formula  symmetry  system  functional  remark  result
h-BN  -  substitutional Ag on the B site, in the growth that favours it most, with chemical potentials relative to the elements of 0 eV for Ag and -1.77 eV for B  r2SCAN+rVV10 with HSE06 band edges + a polaron self-interaction correction  not converged with the cell's size; not checked against measurements  formation energy at the VBM for charge state -1 10.45 eV
hexagonal La2O3  -  substitutional Cr on the La site, in the growth that favours it most, with chemical potentials relative to the elements of -4.63 eV for Cr and -7.05 eV for La  r2SCAN with HSE06 band edges  not checked against measurements  formation energy at the VBM for charge state -3 15.15 eV; ΔHf (EF = E_VBM + Eg/2) 2.05 eV
AlSb  F-43m  interstitial Ni, in the growth that favours it most, with chemical potentials relative to the elements of -0.86 eV for Ni  r2SCAN+rVV10 with HSE06 band edges  a lower state may be missing; the defect may not keep this charge in a larger cell; not checked against measurements  formation energy at the VBM for charge state +3 2.75 eV; formation energy at the VBM for charge state +2 2.24 eV
alpha-GeTe  -  substitutional Na on the Ge site, in the growth that favours it most, with chemical potentials relative to the elements of -1.84 eV for Na and 0 eV for Ge  r2SCAN+rVV10 with HSE06 band edges + a hydrogenic model with r2SCAN's band mass  not checked against measurements  formation energy at the VBM for charge state 0 0.27 eV
Cu2O  Pn-3m  interstitial N, in the growth that favours it most, with chemical potentials relative to the elements of -1.03 eV for N  r2SCAN with HSE06 band edges  a lower state may be missing; the defect may not keep this charge in a larger cell; an unsure finite-size correction; not checked against measurements  formation energy at the VBM for charge state -3 10.41 eV
alpha-SnO  P4/nmm  Pb on Sn's site, in the growth that favours it most, with chemical potentials relative to the elements of 0 eV for Pb and 0 eV for Sn  r2SCAN+rVV10 with HSE06 band edges  an unsure finite-size correction; not checked against measurements  formation energy at the VBM for charge state 0 0.20 eV; ΔHf (EF = E_VBM + Eg/2) 0.20 eV
Si2ON2  Cmc21  substitutional As on the O site, in the growth that favours it most, with chemical potentials relative to the elements of 0 eV for As and -4.5 eV for O  r2SCAN with HSE06 band edges  not converged with the cell's size; not checked against measurements  formation energy at the VBM for charge state +1 1.41 eV; formation energy at the VBM for charge state 0 2.83 eV; formation energy at the VBM for charge state -1 6.08 eV; ΔHf (EF = E_VBM + Eg/2) 2.78 eV
sphalerite ZnSe  -  substitutional Ag on the Zn site, in the growth that favours it most, with chemical potentials relative to the elements of -0.18 eV for Ag and -1.66 eV for Zn  r2SCAN with HSE06 band edges + a polaron self-interaction correction  not checked against measurements  formation energy at the VBM for charge state 0 0.77 eV
GeSi3  P-4m2  substitutional Ti on the Ge site, an ordered alloy, in the growth that favours it most, with chemical potentials relative to the elements of -1.66 eV for Ti and 0 eV for Ge  r2SCAN with HSE06 band edges  not checked against measurements  formation energy at the VBM for charge state +2 4.17 eV; formation energy at the VBM for charge state +1 4.09 eV; formation energy at the VBM for charge state 0 3.90 eV; formation energy at the VBM for charge state -1 5.12 eV; formation energy at the VBM for charge state -2 6.51 eV; ΔHf (EF = E_VBM + Eg/2) 3.90 eV
sapphire (Al2O3)  -  interstitial Pd, in the growth that favours it most, with chemical potentials relative to the elements of 0 eV for Pd  r2SCAN with HSE06 band edges  a lower state may be missing; the guest may have taken a host atom's site; an unsure finite-size correction; not checked against measurements  formation energy at the VBM for charge state +4 -2.73 eV; formation energy at the VBM for charge state +3 -0.94 eV
HfO2  Pca21  interstitial Ag, in the growth that favours it most, with chemical potentials relative to the elements of 0 eV for Ag  r2SCAN with HSE06 band edges  a lower state may be missing; not checked against measurements  formation energy at the VBM for charge state +3 0.88 eV; formation energy at the VBM for charge state +2 1.75 eV; formation energy at the VBM for charge state +1 3.14 eV; formation energy at the VBM for charge state 0 7.70 eV; formation energy at the VBM for charge state -1 11.82 eV; ΔHf (EF = E_VBM + Eg/2) 6.18 eV
sphalerite ZnTe  -  substitutional Cr on the Zn site, in the growth that favours it most, with chemical potentials relative to the elements of 0 eV for Cr and -0.26 eV for Zn  r2SCAN+rVV10 with HSE06 band edges  a lower state may be missing; the defect may not keep this charge in a larger cell; not checked against measurements  formation energy at the VBM for charge state +2 1.08 eV